Computed values

r²SCAN (Freysoldt) run on fourfold vacancy beside La in HfO2 at Δμ(O) = −3 eV finished: thermal trap depth of the first electron = 1.83 eV, ionic relaxation energy for the first excess electron = 0.998 eV
DFT-PBE run on L1_2 Al₃Sc at Sc richness 0.56 finished: mean electron work function = 4.06 eV, average surface stress = 1.31 N/m